Calculated properties

Formula, Symmetry, Case, Theory, Remark, Result, experimental value
titanium monoaluminide, "P-6m2, No. 187", "Si_Al defect, 1 in 18", r2SCAN, -, D(E) averaged from about 0.4 eV below to about 0.4 eV above EF 0.969 states/eV per atom, -
bcc elemental iron (110) surface, -, 11.9 Å film, RPBE, -, D(E) averaged from about 0.2 eV below to about 0.2 eV above EF 1.048 states/eV per atom; spin polarization around the Fermi energy 22.61 %; maximum site-projected spin moment 2.523 Bohr magnetons, -
Sc6Se3Te2S4, -, two-dimensional crystal, PBE, -, CBM depth below vacuum 4.94 eV, -
Pt3Hg, Pm-3m, "(111) surface, 6.9 Å film", r2SCAN, -, D(E) averaged from about 0.2 eV below to about 0.2 eV above EF 1.030 states/eV per atom, -
ZrTiSi4, Amm2, "Ge substituting for Si (site 4 of 4), 1 in 20", MACE-MPA-0 (machine-learned potential), -, ΔE_sub 0.19 eV, -
HfZrS2Se2, Cm, -, PBE+D3(BJ), -, calculated band gap Eg 0.45 eV, -
V6AlSb, Pm-3, "neutral Al vacancy, 32-atom cell", PBE, doubtful, spin polarization around the Fermi energy -6.02 %, -
GaInN2 (11-20) surface, "R-3m, No. 166", 9.4 Å film, r2SCAN, -, CBM depth below vacuum 4.76 eV, -
InSc3N4, "Pm-3m, No. 221", -, LDA, -, V/N 11.3 Å^3/atom, -
YScO3, P21/m, "(010) surface, 7.5 Å film", WC, -, calculated band gap Eg 3.37 eV, "YScO3 (phase not stated): band gap = 5.8 eV (film, co-sputtered on Ge)"
wurtzite cadmium(II) telluride (10-10) surface, -, 16.2 Å film, PW91, doubtful: it includes the strain energy of another functional's geometry, surface energy γ 0.19 J/m^2, -
Ti2Ag, I4/mmm, -, EAM (force field), -, V/N 17.9 Å^3/atom, -
Zr2CN, "P-3m1, No. 164", -, PBE, -, unit-cell edge length a 3.294 angstrom; c lattice constant 16.09 angstrom, -
SnGe2Si3N8, "Pm, No. 6", "Sb_Ge defect (site 1 of 2), 1 in 4", PBEsol, doubtful, ΔE_sub 3.49 eV, -
Mg4In8SbAs3, Cm, -, PET-OMat-S (machine-learned potential), -, ΔHf -0.11 eV per atom, -
FeSi-type osmium monosilicide, -, -, r2SCAN, -, calculated band gap Eg 0.61 eV, band gap = 0.34 eV (cubic)
ScLiS2, "R-3m, No. 166", "Sb_S defect, 1 in 14", PBEsol, doubtful: it includes the strain energy of another functional's geometry, ΔE_sub 4.01 eV, -
Ca3AsBr3, "Pm-3m, No. 221", -, r2SCAN, -, incompressibility 38 GPa, -
SnCSi6, "P-42m, No. 111", -, PET-OMAD-S (machine-learned potential), -, V/N 18.5 Å^3/atom, -
SnCdTl2Te4 (100) surface, "I-42m, No. 121", 4.3 Å film, PBE0@PBE, -, IP 5.91 eV, -
IrTiSi (010) surface, "Pnma, No. 62", 3.8 Å film, PBEsol, -, calculated band gap Eg 0.00 eV, -
AuCu3-type In3Sc (111) surface, "Pm-3m, No. 221", 10.3 Å film, PW91, -, D(E) averaged from about 0.2 eV below to about 0.2 eV above EF 0.540 states/eV per atom, -
pyrite-type platinum diantimonide, "Pa-3, No. 205", "Cu_Pt defect, 1 in 8", PBEsol, -, D(E) averaged from about 0.4 eV below to about 0.4 eV above EF 0.258 states/eV per atom, -
vanadium mononitride (110) surface, "F-43m, No. 216", 7.7 Å film, r2SCAN+rVV10, -, D(E) averaged from about 0.2 eV below to about 0.2 eV above EF 0.844 states/eV per atom, -